Calculated properties

BAlN2 [P-4m2]; PBE; energy of formation: -0.95 eV/atom
Li2PbGeS4 [P-421m]; PBEsol; energy of formation: -0.59 eV/atom
millerite (NiS); PBEsol (remark: doubtful: it includes the strain energy of another functional's geometry); energy of formation: -0.46 eV/atom; vs lab value: formation enthalpy -82 kJ/mol, or -0.425 eV/atom (millerite, 298.15 K)
CdMg6Se2Te5 [R3m]; LDA; energy of formation: -0.83 eV/atom
CoP2O6 [P42/mnm]; PBEsol; energy of formation: -1.58 eV/atom
Ir4GeSi3 [Pm]; LAK (remark: doubtful: it includes the strain energy of another functional's geometry); energy of formation: -0.60 eV/atom
La2CoIn8 [P4/mmm]; PET-OMat-S (machine-learned potential); energy of formation: -0.37 eV/atom
SrAg4SbBi [R3m]; SevenNet-0 (machine-learned potential); energy of formation: -0.29 eV/atom
Hg2SeTe [P-4m2]; PBEsol+D3(BJ) (remark: doubtful: it includes the strain energy of another functional's geometry); energy of formation: -0.07 eV/atom
SnTiSSe3 [P3m1]; rev-vdW-DF2 (remark: doubtful: it includes the strain energy of another functional's geometry); energy of formation: -0.76 eV/atom
KNa4LiSb2 [R-3m]; PBEsol; energy of formation: -0.41 eV/atom
Ca2CrReO6 [Fm-3m]; PBE (remark: doubtful); energy of formation: -2.23 eV/atom